Calculated properties

harmonic transition-state theory on rev-vdW-DF2 gives Al(CH3)3(ads) → Al(CH3)2(ads) + CH3(ads) on RuAl(100) (Al termination, F precoverage 13.0 nm⁻²) (1.07 nm² cell) (remark: this method missed its lab check on clean surfaces' barriers; the surface itself rearranges; the layer rearranges into a higher form than its reference, and a lower one may exist; any barrier to entering the layer is left out; an earlier saddle may be higher) a log10 of the reactive sticking coefficient at 300 °C, neglecting site blocking by the layer of 0.0.